Within vdW-DF2, the Mg2Rh6C (111) surface [Fm-3m] (9.0 Å slab) is found to have a work function Φ of 4.99 eV. The (100) surface of Hf2Nb2CN2 [Imm2] (6.6 Å film) was studied in PBEsol, where its density of states within about 0.2 eV of the Fermi energy equals 0.531 states/eV per atom. Within HSE06, Ti6NbBi [Amm2] is found to have an E_f of -0.05 eV atom⁻¹. Within mTASK, the MgHfZrAg (110) surface [P4mm] (8.9 Å slab) is found to have a calculated VBM–CBM gap of 0.00 eV.